| Crystal | Symmetry | Theory | Remark | Energy of mixing from SrCaO2 and SrMgO2 in the I41/amd structure [meV/atom] |
|---|---|---|---|---|
| Sr2CaMgO4 | I-4m2 | PBEsol+D3(BJ) | doubtful: the cell and its end members may not have kept one structure | 22.52 |